Formula, Space group, Functional, Result
Bi4Ru6O19, P1, r²SCAN, hole mass (at 16° from the normal to the ac plane) 5.2 m_e; hole mass (at 14° from [1−11]) 8.6 m_e; hole mass (at 10° from [10−1]) 17 m_e
Ag2Se2O7, C2/m, r²SCAN, electron density of states mass 0.42 m_e; effective density of conduction states at 300 K 6.9e+18 per cm³; distance to the next conduction band 3.14 eV; hole mass 1.6 m_e; hole density of states mass 4.4 m_e; effective density of valence states at 300 K 2.4e+20 per cm³
Ca2CoPdO5, Cmc21, r²SCAN+U, field gradient Vzz (Co) -3.19 ×10²¹ V/m²; field gradient's asymmetry (Co) 0.87; quadrupole coupling size (Co) 32.4 MHz; highest NQR line (Co) 6.38 MHz
C6H8AgIN2, P-1, r²SCAN+rVV10, electron density of states mass 3.7 m_e; effective density of conduction states at 300 K 1.8e+20 per cm³; distance to the next conduction band 0.00 eV; hole mass 1.6 m_e; hole density of states mass 4.6 m_e; effective density of valence states at 300 K 2.5e+20 per cm³